{"compound": "oxygen-vacancy–fluorine complex near the interface of an amorphous La2O3 film on amorphous SiO2", "system": "3.1 Å into the a-La2O3 from interface 1", "method": "HISS", "remark": "one site in one model; not checked against measurements", "F binding energy at fixed charge state q = +1 (free-atom reference, positive = bound) [eV]": 7.16, "F binding energy at fixed charge state q = 0 (free-atom reference, positive = bound) [eV]": 7.16, "F binding energy at fixed charge state q = -1 (free-atom reference, positive = bound) [eV]": 7.14, "F binding energy with E_F at the conduction band edge of a-La2O3 (free-atom reference, positive = bound) [eV]": 7.14}
{"compound": "O vacancy with added F near the interface of orthorhombic Hf0.5Zr0.5O2(100) on amorphous SiO2", "system": "5.7 Å into the a-SiO2 from interface 1", "method": "HSE", "remark": "one site in one model; includes a wider rearrangement of the stack; not checked against measurements", "F binding energy at fixed charge state q = +1 (free-atom reference, positive = bound) [eV]": 5.45, "binding energy (positive if bound) relative to a free F atom (Fermi level at the VBM of orthorhombic Hf0.5Zr0.5O2) [eV]": 2.07, "binding energy (positive if bound) relative to a free F atom (Fermi level at mid-gap of orthorhombic Hf0.5Zr0.5O2) [eV]": 4.86}
{"compound": "a Ge dangling bond (backed by two Si and one Ge) with added F near the interface of SiO2 on relaxed Si0.75Ge0.25(001)", "system": "1.4 Å into the Si0.75Ge0.25 from interface 1", "method": "HISS", "remark": "one site in one model; the site was built around H, so may be tight; a lower structure may be missing; not checked against measurements", "F binding energy at fixed charge state q = 0 (free-atom reference, positive = bound) [eV]": 4.57, "binding energy (BE) relative to gas-phase atomic F (E_F − E_VBM = 0 in Si0.75Ge0.25, positive means bound) [eV]": 4.29, "F removal energy referenced to the free atom at E_F = (E_c + E_v)/2 of Si0.75Ge0.25 (positive if bound) [eV]": 4.57, "F removal energy referenced to the free atom at E_F = E_v + E_g of Si0.75Ge0.25 (positive if bound) [eV]": 4.39}
{"compound": "C dangling bond (backed by three Si, a C adatom over a second-layer C) with added F near the interface of nitrided SiO2 on the polar faces of 4H-SiC", "system": "0.4 Å into nitrided a-SiO2 from interface 1 (Si-face 4H-SiC(0001)/SiO2)", "method": "HSE", "remark": "one site in one model; the site was built around H, so may be tight; a lower structure may be missing; not checked against measurements", "F binding energy at fixed charge state q = +1 (free-atom reference, positive = bound) [eV]": 1.28, "F binding energy at fixed charge state q = 0 (free-atom reference, positive = bound) [eV]": 4.98, "binding energy relative to an isolated F atom (positive if bound) with the Fermi level at the 4H-SiC valence band maximum [eV]": 2.45, "F binding energy E_b (free-atom reference, positive if bound, E_F at 4H-SiC midgap) [eV]": 4.02, "F binding energy E_b (free-atom reference, positive if bound, E_F at the 4H-SiC CBM) [eV]": 4.98}
{"compound": "N vacancy with added F near the interface of SiO2 on the polar faces of GaN", "system": "depth 3.9 Å in the GaN, Ga-polar (0001) face against SiO2, interface 1", "method": "HISS", "remark": "one site in one model; not checked against measurements", "F binding energy at fixed charge state q = +2 (free-atom reference, positive = bound) [eV]": 6.48, "F binding energy at fixed charge state q = +1 (free-atom reference, positive = bound) [eV]": 4.13, "F binding energy at fixed charge state q = 0 (free-atom reference, positive = bound) [eV]": 4.81, "binding energy (BE) relative to gas-phase atomic F (E_F − E_VBM = 0 in GaN, positive means bound) [eV]": 5.54, "F removal energy referenced to the free atom at E_F = (E_c + E_v)/2 of GaN (positive if bound) [eV]": 5.32, "F removal energy referenced to the free atom at E_F = E_v + E_g of GaN (positive if bound) [eV]": 4.15}